First-principles data

r²SCAN+rVV10 run on stepped Si(001)-(2×1) with rebonded SB steps, H-terminated except at the reaction site, reaction GeH3CH3(g) → GeH2CH3* + H* (dissociative adsorption) at two neighbouring rebonded atoms at a step's foot (bare Si and bare Si), 4.73 nm² simulation cell finished: zero-point correction to the activation barrier (from the adsorbed state) = -0.04 eV, zero-point correction to the transition-state energy (relative to the separated reactants) = -0.03 eV, zero-point correction to the adsorption energy before reaction = 0.01 eV, zero-point correction to the reaction energy (from the separated reactants to the product) = 0.04 eV
r²SCAN+rVV10 run on α-cristobalite SiO₂(101) with 4.9 single Si-OH groups per nm², reaction O-SiH(NMe2)2* → O-SiH(NMeCH2)* + HNMe2 (hydrogen transfer between ligands; following O-H* + SiH(NMe2)3 → O-SiH(NMe2)2* + HNMe2; the grafted Si is bonded to one O of the surface), 1.63 nm² simulation cell finished: zero-point correction to the activation barrier = -0.12 eV
r²SCAN+rVV10 run on bare α-Al2O3(0001), etch step CHF3(g) → CF2 (near the surface, with no covalent bond to it) + F (on 1 Al) + H (on 1 O) (CHF3 breaking its C-F bond), 1.37 nm² cell finished: zero-point correction to the activation barrier (from the adsorbed state) = -0.17 eV, zero-point correction to the transition-state energy (relative to the separated reactants) = -0.14 eV, zero-point correction to the adsorption energy before reaction = 0.03 eV, zero-point correction to the reaction energy (from the separated reactants to the product) = -0.08 eV
r²SCAN+rVV10 run on H-covered InN(0001) surface, reaction GaCH3(g) + H* → GaH(CH3)* (insertion in a surface bond) at a surface In atom, 3/4 ML H, 1.30 nm² supercell finished: zero-point correction to the activation barrier (from the adsorbed state) = -0.02 eV, zero-point correction to the transition-state energy (relative to the separated reactants) = 0.10 eV, zero-point correction to the adsorption energy before reaction = 0.12 eV, zero-point correction to the reaction energy (from the separated reactants to the product) = 0.10 eV
r²SCAN+rVV10 run on β-Si3N4(0001) with 6.0 NH2 and 6.0 NH per nm², etch step (*N)2SiF2 + H(g) → (*N)SiF2• + *NH (H• breaking the Si-N back bond, from the N side; once the site has reacted with 1 HF; the site also has a dative bond to *NH2), 1.50 nm² cell finished: zero-point correction to the activation barrier (from the adsorbed state) = 0.04 eV, zero-point correction to the transition-state energy (relative to the separated reactants) = 0.09 eV, zero-point correction to the adsorption energy before reaction = 0.06 eV
r²SCAN+rVV10 run on bare Ru(0001) surface, reaction WF6 → WF5* + F* (dissociative adsorption), 1.01 nm² simulation cell (remark: the saddle covers only a later part of the step) finished: zero-point correction to the activation barrier (from the adsorbed state) = -0.02 eV, zero-point correction to the transition-state energy (relative to the separated reactants) = -0.02 eV
r²SCAN+rVV10 run on clean Si(001)-2×1, reaction AsH2C(CH3)3(g) → AsHC(CH3)3* + H* (dissociative adsorption) at the two atoms of one dimer (bare Ge and bare Ge), 2.36 nm² cell finished: zero-point correction to the activation barrier (from the adsorbed state) = -0.08 eV, zero-point correction to the transition-state energy (relative to the separated reactants) = -0.06 eV, zero-point correction to the adsorption energy before reaction = 0.02 eV, zero-point correction to the reaction energy (from the separated reactants to the product) = 0.01 eV
r²SCAN+rVV10 run on clean AlN(0001)-2×2 with Al adatoms, reaction H2(g) → H* + H* (dissociative adsorption; H goes to the Al rest atom and H to the Al adatom) at an adatom and the nearest rest atom (bare Al and bare Al), 1.00 nm² cell finished: zero-point correction to the activation barrier (from the adsorbed state) = -0.09 eV, zero-point correction to the transition-state energy (relative to the separated reactants) = 0.04 eV, zero-point correction to the adsorption energy before reaction = 0.13 eV, zero-point correction to the reaction energy (from the separated reactants to the product) = 0.14 eV
r²SCAN+rVV10 run on otherwise clean GaN(11-20), reaction H2(g) + CH3* → H* + CH4(g) (exchange with a surface group; the molecule's H atom bonds to the surface group's C atom, and the rest of the molecule stays on the surface) at a surface Ga atom, a neighbouring N bears H, 1.14 nm² cell (remark: a state may be no true minimum) finished: zero-point correction to the activation barrier (from the adsorbed state) = -0.02 eV, zero-point correction to the adsorption energy before reaction = 0.08 eV
r²SCAN+rVV10 run on otherwise H-saturated 4H-SiC(0001̄), reaction SiCl3CH3(g) → SiCl2CH3* + Cl* (dissociative adsorption) at two neighbouring top atoms (bare C and bare C), 0.98 nm² simulation cell finished: zero-point correction to the activation barrier (from the adsorbed state) = -0.01 eV, zero-point correction to the transition-state energy (relative to the separated reactants) = 0.00 eV, zero-point correction to the adsorption energy before reaction = 0.01 eV, zero-point correction to the reaction energy (from the separated reactants to the product) = 0.06 eV
r²SCAN+rVV10 run on otherwise bare In₀.₂₅Ga₀.₇₅N(101̄0), reaction H* + H* → H2(g) (recombinative desorption) at two bonded surface atoms (Ga-H and N-H), 1.39 nm² simulation cell (remark: one random arrangement of the alloy) finished: zero-point correction to the activation barrier = -0.15 eV, zero-point correction to the reaction energy (to the separated products) = -0.23 eV
r²SCAN+rVV10 run on clean silicon (001) 2×1 surface under an equibiaxial in-plane strain of +3.0%, reaction As (second layer) + Si (top layer) → As (top layer) + Si (second layer) (direct exchange between the top two layers; the two bonded atoms swap places directly, with no adatom or vacancy to help), 2.51 nm² simulation cell (remark: a bare dimer is flat rather than buckled in some state; a structure isn't fully relaxed; its electronic state is in doubt; on this stretched face a flat dimer may be lower) finished: zero-point correction to the activation barrier = -0.02 eV, zero-point correction to the reaction energy = 0.02 eV
r²SCAN+rVV10 run on clean Ge(100)-p(2×2) with buckled dimers, etch step CCl4(g) → CCl3 (on 1 Ge) + Cl (on 1 Ge) (CCl4 breaking its C-Cl bond), in-plane supercell area: 1.28 nm2 finished: zero-point correction to the activation barrier (from the adsorbed state) = -0.03 eV, zero-point correction to the transition-state energy (relative to the separated reactants) = -0.02 eV, zero-point correction to the adsorption energy before reaction = 0.01 eV, zero-point correction to the reaction energy (from the separated reactants to the product) = 0.01 eV
r²SCAN+rVV10 run on bare monoclinic HfO2(-111), reaction AlMe3 → AlMe2* + Me* (dissociative adsorption), computational cell spanning 1.31 nm^2 finished: zero-point correction to the activation barrier (from the adsorbed state) = -0.03 eV, zero-point correction to the transition-state energy (relative to the separated reactants) = 0.00 eV, zero-point correction to the adsorption energy before reaction = 0.03 eV, zero-point correction to the reaction energy (from the separated reactants to the product) = 0.02 eV
r²SCAN+rVV10 run on clean (101̄0) surface of GaN, reaction Si (adatom) + Ga (top layer) → Si (top layer) + Ga (adatom) (an adatom's exchange into the top layer), 1.32 nm² simulation cell finished: zero-point correction to the activation barrier = 0.00 eV, zero-point correction to the reaction energy = 0.03 eV